AM05 predicts that rhombohedral Ba3W2O9 in R-3m, No. 166 (P = 6 GPa) has a computed Eg^dir of 2.864 eV.

DFT (PBEsol) predicts that hexagonal Ga5C3N in P63mc, No. 186 has a computed Eg^dir of 0.321 eV.